DFT results

According to r2SCAN+D3(BJ), BaSbAs2 in C2/m has a N(E) within ~0.2 eV of E_F of 0.050 states/eV per atom.
According to MACE-MPA-0 (machine-learned potential), P2Ir2O7 in Fd-3m, #227 has an E_f of -0.76 eV atom⁻¹.